Q: What does r2SCAN meta-GGA give for the (110) face of MgZnSe2 (space group #122) (4.1 Å thick film)?
A: The ionization potential is 6.40 eV.

Task: estimate the HSE06 hybrid DFT result for the (100) surface of Mg2HgZn2Te5 (space group Imm2) (8.9 Å film).
Answer: computed smallest direct gap 2.511 eV

Q: What does DD-r2SCANH give for K2PbSnAs2 (space group #156)?
A: The computed widest gap near the Fermi level is 0.769 eV and the computed gap between filled and empty levels is 0.769 eV.

Q: What does DFT (PBEsol) give for a 2D sheet of Cu2VS4?
A: The work function is 5.94 eV.

Q: What does AK13 give for a S substitutional on O (site 1 of 2) in Mn2InTaO6 (space group #146) (on 1 of 24 sublattice sites)?
A: The net spin moment of the cell is 0.000 μB and the largest spin moment on one atom is 4.604 μB.

Q: What does MS0 give for a (110)-oriented slab of Nb4W3Mo4 (film thickness ~9 Å, plane indexed on the ordered lattice)?
A: The density of states within about 0.2 eV of the Fermi level is 0.720 states/eV per atom.

Task: estimate the HISS result for SrMg2H6 (space group P4/mmm).
Answer: computed widest gap near the Fermi level 4.264 eV and computed gap between filled and empty levels 4.264 eV

Q: What does HSE12 give for the (100) surface of HgTlCl (space group P4/nmm) (8.7 Å film)?
A: The computed smallest direct gap is 2.638 eV.